Simulation summary

Task: estimate the PBEsol result for Ga_Zn (site 2 of 2) in MgSnZn2O4 (space group No. 8) (1 in 8).
Answer: substitution energy -0.10 eV

Q: What does HSE12s give for the (010) facet of scrutinyite (PbO2) (11.9 Å film)?
A: The electron affinity is 7.43 eV.

Q: What does PBEsol give for a Ru2Pt2NiAl5(110) slab (space group No. 123) (8.6 Å film)?
A: The calculated band gap is 0.00 eV.

Task: estimate the B3LYP result for In6Te2SeS12 (space group No. 87) (remark: doubtful: it includes the strain energy of another functional's geometry).
Answer: energy of mixing from In2TeS4 and In2SeS4 in the I4/m structure 3.978 meV/atom